We ran DFT (PBEsol) on the neutral point defect v_O (next to 2 Ge and 1 Ti) in TiGeO₄ (Pmc2₁) (24-atom supercell, referenced to the pure elements) and found that its defect formation enthalpy ΔH_f is 3.46 eV. When RhPt₂Al₄ (R-3m) is calculated with PBEsol+DMFT, the max. long-lived d moment (PM state) is 0.000 μ_B, the largest instantaneous d-electron local moment is 1.116 μ_B and the mass enhancement factor is 1.017. We ran hybrid DFT (HSE06) on the point defect Ga_Mn in MnCrF₅ (C2/c) (1-in-4 replacement) and found that its energy of substitution is 2.37 eV. We ran SCAN on Mg₂HfGeO₆ (R3) and found that its volume is 10.4 Å3/atom.